Simulation summary

optB88-vdW run on tetragonal LaYGa2 (space group P4/mmm), (110) surface plane, film 5.1 angstroms in thickness finished: electronic density of states near the Fermi level (within about 0.2 eV) = 0.892 states/eV per atom
DFT-HSE06 run on Sc2C (space group P-3m1), (11-20) surface, 8.2 Å film finished: electronic density of states near the Fermi level (within about 0.2 eV) = 0.450 states/eV per atom
DFT-r2SCAN run on Ag5Cu, (010) film, about 8 Å thick ({11-20} on the underlying hexagonal axes), with Cd for the outermost Ag finished: electronic density of states near the Fermi level (within about 0.2 eV) = 0.311 states/eV per atom
DFT-r2SCAN run on rhombohedral Mo2Ru4CuAl (space group R-3m), (11-20) surface plane, film 4.3 angstroms in thickness finished: electronic density of states near the Fermi level (within about 0.2 eV) = 0.895 states/eV per atom
DFT-HSE06 run on monoclinic Ba2Cu4Zn5 (space group C2/m), (001) surface plane, film 18.7 angstroms in thickness finished: electronic density of states near the Fermi level (within about 0.2 eV) = 0.409 states/eV per atom
HSEsol run on hexagonal Ti3Co2Au3 (space group P-62m), (10-10) surface plane, film 5.9 angstroms in thickness finished: electronic density of states near the Fermi level (within about 0.2 eV) = 0.561 states/eV per atom
DFT-HSE06 run on monoclinic Hf5C4N (space group C2/m), (100) surface plane, film 9.4 angstroms in thickness finished: electronic density of states near the Fermi level (within about 0.2 eV) = 0.351 states/eV per atom
DFT-HSE06 run on hexagonal BaAg2 (space group P6/mmm), (11-20) surface plane, film 12.0 angstroms in thickness finished: electronic density of states near the Fermi level (within about 0.2 eV) = 0.312 states/eV per atom